With r2SCAN+rVV10, we obtain for dicarbonyl(methylcyclopentadienyl)(nitrosyl)molybdenum adsorbed on bare Mo(110) (1.12 nm² cell) (remark: the adsorbed molecule has a nearly broken bond) a shortest distance from the molecule's N to the surface's Mo of 2.09 Å, a shortest distance from the molecule's C to the surface's Mo of 2.18 Å, a shortest distance from the molecule's O to the surface's Mo of 2.08 Å, an elongation of the molecule's most stretched N-O bond on adsorption of 24 % and a net Bader charge of the adsorbed molecule of -2.99 e.